| formula | space group | system | theory | volume [Å³/atom] |
|---|---|---|---|---|
| MgHg6S7 | R3m, #160 | - | r2SCAN | 25.6 |
| L12 titanium trialuminide | - | (001) plane strained biaxially by +1.5% | r2SCAN | 15.8 |
| Ag3Zn6Ga2BO12 | I222, #23 | (010) plane strained biaxially by +1.5% | CHGNet 0.3.0 (machine-learned potential) | 12.4 |
| Pd2Co3In3 | P-62m | - | PET-OMat-S (machine-learned potential) | 17.0 |
| Pt3Mg7 | Im-3m, #229 | - | MACE-MPA-0 (machine-learned potential) | 20.1 |
| MnNi2In3 | P4/mmm, #123 | under 1.5 GPa | PET-OMat-S (machine-learned potential) | 16.0 |
| LaAlTiO5 | C2/c | -1.5% biaxial strain in the (001) plane | r2SCAN | 12.2 |
| VInO3 | P6_3/mmc, #194 | - | r2SCAN | 12.3 |